First-principles data

compound; symmetry; theory; result
TiV5; P2/m, #10; DFT-HSE06; density of states within about 0.4 eV of the Fermi level 1.100 states/eV per atom
Sc2HfC2; Immm, #71; rev-vdW-DF2; density of states within about 0.4 eV of the Fermi level 0.425 states/eV per atom
TiRh2Al3; P4/mmm, #123; SCAN; density of states within about 0.4 eV of the Fermi level 0.435 states/eV per atom
Ba2Pd2Si3Ge3; C2; DFT-r2SCAN; "density of states within about 0.4 eV of the Fermi level 0.339 states/eV per atom; shear modulus (Hill average) 43.72 GPa; Young's modulus (Hill average) 111.0 GPa; highest zone-centre vibration of the computed cell 295.9 cm⁻¹; energy of mixing from BaPdSi3 and BaPdGe3 in the I4mm structure 7.060 meV/atom; Poisson's ratio (Hill average) 0.270"